DFT results

Task: estimate the PBEsol+D3 result for Ga4S3Se (space group #156) (+1% biaxial strain parallel to (0001)) (remark: doubtful).
Answer: me* 0.16 m0

Q: What does PBEsol give for GaP (space group #166) (-0.5% biaxial strain parallel to (11-20)) (remark: doubtful)?
A: The me* is 0.27 m0.
Measurements on unstrained GaP (zincblende, F-43m) find an electron mass of 0.35 m_e (X minimum).

Q: What does r2SCAN give for ClK?
A: The me* is 0.45 m0.
In experiments on it, the electron mass is 0.922 m_e (polaron mass, low temperature, cyclotron resonance).

Task: estimate the PBE result for a sheet of HfZrSn4S12 (+4% uniaxial strain along a shortest lattice vector).
Answer: me* 0.69 m0

Q: What does LDA give for Be3MgO4 (space group #6)?
A: The me* is 0.52 m0.

Q: What does GLLB-SC give for HfZrSe4 (space group P-4m2)?
A: The me* is 0.49 m0.

Q: What does PBEsol give for a two-dimensional structure of BiSbSe3?
A: The me* is 0.12 m0.

Task: estimate the LDA result for S3SeSn4 (space group #44) (cell parameters taken from Pb4S3Se) (remark: doubtful).
Answer: me* 0.16 m0

Q: What does rVV10 give for AlBN2 (space group P-6m2) (at 6 GPa)?
A: The me* is 0.55 m0.

Task: estimate the PBEsol result for AlGaIn2O6 (space group #187).
Answer: me* 0.23 m0

Q: What does PBEsol give for GeO8TiZr2 (space group #8) (pressurized to 10 GPa)?
A: The me* is 2.64 m0.

Task: estimate the PBE+D3(BJ) result for MoS8W3 (space group #187) (+2.25% biaxial strain parallel to (0001)).
Answer: me* 0.63 m0